Calculated properties

Formula; System; Functional; Remark; Quadrupole coupling C_Q of ¹⁷O [MHz]
amorphous InGaZnO4 of low density (5.24 g/cm³); "O atom (bonded to 1 In and 2 Ga; 2.85 Å from the defect) at interstitial H (charge -1; as H on metal; nearest metals Ga at 1.6 Å, Zn at 2.4 Å, Zn at 2.4 Å, Zn at 2.8 Å and In at 3.0 Å)"; LAK on r2SCAN geometries; "such values missed their lab check; a learned potential made the glass; usually not the lowest form at this charge"; 3.92